At the mBJ level, γ-lithium orthophosphate shows an average electron effective mass of 0.69 m_e. According to GGA-PBEsol, In2B3Sb5 (space group R3m) has an electronic density of states near the Fermi level (within about 0.2 eV) of 0.445 states/eV per atom.